First-principles data

nisbite (NiSb$_2$), (010) surface, 15.9 Å thin film
functional: r2SCAN
remark: doubtful: it includes the strain energy of another functional's geometry
surface energy: 0.84 J/m2

ZrTiSi2 (Pmn21), (010) surface, 6.8 Å film
functional: PET-MAD-S 1.6 (machine-learned potential)
surface energy: 2.66 J/m2

alpha-quartz GeO2 (P3121), (0001) surface, 11.5 Å film
functional: PBE+D3(BJ)
remark: doubtful: it includes the strain energy of another functional's geometry
surface energy: 0.57 J/m2

LuAuGe (P63mc), (11-20) surface, 4.3 Å film
functional: r2SCAN
remark: doubtful: it includes the strain energy of another functional's geometry
surface energy: 1.27 J/m2

CdO (F-43m), (110) surface, 10.8 Å film
functional: PBEsol
surface energy: 0.81 J/m2
expt.: CdO (Fm-3m): mean surface energy = 0.5 J/m² (rough surface enthalpy from heat of dissolution of powder, heat of solution calorimetry)

beta-CuI(10-10) surface (P6$_3$mc), 7.3 Å thin film
functional: PBEsol
surface energy: 0.16 J/m2

Zn$_2$CdS$_2$Se(100) surface (I-4m2), 5.9 Å thin film
functional: r2SCAN
surface energy: 0.50 J/m2

VTaN$_2$(11-20) surface (P-6m2), 7.1 Å thin film
functional: r2SCAN
remark: doubtful: it includes the strain energy of another functional's geometry
surface energy: 3.07 J/m2

GaIn$_3$As$_2$Sb$_2$(010) surface (Cm), 4.4 Å thin film
functional: r2SCAN
surface energy: 0.42 J/m2

Heusler MnNi2Sb (Fm-3m), (110) surface, 4.2 Å film
functional: MACE-MPA-0 (machine-learned potential)
surface energy: 0.87 J/m2

BaSi(100) surface (Cmcm), 7.4 Å thin film
functional: PBEsol
surface energy: 0.88 J/m2

MoHfO$_5$(010) surface (Cm), 7.7 Å thin film
functional: r2SCAN
surface energy: 0.35 J/m2